formula, space group, system, method, remark, result
Mg2Zn3S2Te3, "R3m, No. 160", "[1-100] axis strained by -3%, remaining dimensions unchanged", PET-MAD-S 1.6 (machine-learned potential), -, E(ε) − E(0) 6.161 meV atom⁻¹; stress along the uniaxial loading direction (positive for tension) -2.557 GPa
U2TlSe6, "Immm, No. 71", "biaxial ε∥ = +1.2%, (001) plane", CHGNet 0.3.0 (machine-learned potential), doubtful: it relaxed to a cell whose proportions differ from the given one's by over 8%, E(ε) − E(0) 0.363 meV atom⁻¹; mean biaxial stress (tension positive) 0.310 GPa
Co5Ni3, "Cmmm, No. 65", +0.75% uniaxial strain parallel to [100], MEAM (force field), -, E(ε) − E(0) 0.363 meV atom⁻¹; stress along the uniaxial loading direction (positive for tension) 1.411 GPa
Ga3Al3As2Sb4, "P3m1, No. 156", "biaxial ε∥ = -1.6%, (10-10) plane", PET-OMat-S+D3(BJ) (machine-learned potential), -, E(ε) − E(0) 4.914 meV atom⁻¹; mean biaxial stress (tension positive) -1.840 GPa
γ-Ti3O5, "C2/c, No. 15", under +3% shear between [010] and [100], PBEsol, -, E(ε) − E(0) 2.228 meV atom⁻¹; shear stress τ 2.164 GPa
NbAs, I41md, +0.75% shear strain between [100] and [001], r2SCAN, -, E(ε) − E(0) 0.247 meV atom⁻¹; shear stress τ 0.598 GPa
W5Mo7, P2/m, -1% biaxial strain in the (001) plane, PBEsol, -, E(ε) − E(0) 5.000 meV atom⁻¹; mean biaxial stress (tension positive) -5.104 GPa
Li2Ba2SbBi, "P-6m2, No. 187", under +3% shear between [0001] and [11-20], PET-MAD-S 1.6 (machine-learned potential), -, E(ε) − E(0) 2.169 meV atom⁻¹; shear stress τ 0.716 GPa
normal spinel MgAl2O4, -, "biaxial ε∥ = -1%, (110) plane", rigid-ion Morse (force field), -, E(ε) − E(0) 2.164 meV atom⁻¹; mean biaxial stress (tension positive) -3.693 GPa
Ca3SiO, "Imma, No. 74", -0.5% uniaxial strain parallel to [010], PBEsol, -, E(ε) − E(0) 0.220 meV atom⁻¹; stress along the uniaxial loading direction (positive for tension) -0.598 GPa
Zr2Mo2CN3, "Imm2, No. 44", "[010] axis strained by +1%, remaining dimensions unchanged", SevenNet-l3i5 (machine-learned potential), -, E(ε) − E(0) 1.685 meV atom⁻¹; stress along the uniaxial loading direction (positive for tension) 4.466 GPa
CdGa4Sb4S, "R3m, No. 160", "[11-20] axis strained by +2.4%, remaining dimensions unchanged", MACE-MPA-0 (machine-learned potential), -, E(ε) − E(0) 4.275 meV atom⁻¹; stress along the uniaxial loading direction (positive for tension) 1.922 GPa
VCrMnGe, "F-43m, No. 216", -3.6% uniaxial strain parallel to [110], PET-OMat-S (machine-learned potential), -, E(ε) − E(0) 12.77 meV atom⁻¹; stress along the uniaxial loading direction (positive for tension) -8.745 GPa
In3Al2Sb2As3, "Imm2, No. 44", "biaxial ε∥ = +3%, (010) plane", PBEsol, -, E(ε) − E(0) 16.16 meV atom⁻¹; mean biaxial stress (tension positive) 2.983 GPa
Pd2Co3Pt2Ni, "I-4m2, No. 119", "biaxial ε∥ = +0.75%, (100) plane", PET-OMat-S (machine-learned potential), -, E(ε) − E(0) 1.074 meV atom⁻¹; mean biaxial stress (tension positive) 1.675 GPa
Zn2GaMg, Pmma, +1% uniaxial strain along [001], MACE-MPA-0 (machine-learned potential), -, E(ε) − E(0) 0.249 meV atom⁻¹; stress along the uniaxial loading direction (positive for tension) 0.465 GPa